Calculated properties

GGA-PBE run on MgZn3Sn2O8 (Pm) (remark: doubtful: the cell and its end members may not have kept one structure) finished: mixing enthalpy with respect to Pbam Mg2SnO4 and Pbam Zn2SnO4 = 4.317 meV/atom
r²SCAN run on Mg3ZnSn2O8 (Pm) (remark: doubtful: it includes the strain energy of another functional's geometry) finished: mixing enthalpy with respect to Pbam Mg2SnO4 and Pbam Zn2SnO4 = 7.577 meV/atom